Simulation summary

1. gas-phase reaction W(PF3)3 → W(PF3)2 + PF3: a collision-limit estimate on ωB97M(2)//PBE0-D3(BJ) (remark: not checked against measurements) upper bound on log10(k∞/s⁻¹) at 200 °C -11.3, upper bound on log10(k∞/s⁻¹) at 300 °C -5.7, upper bound on log10(k∞/s⁻¹) at 400 °C -1.8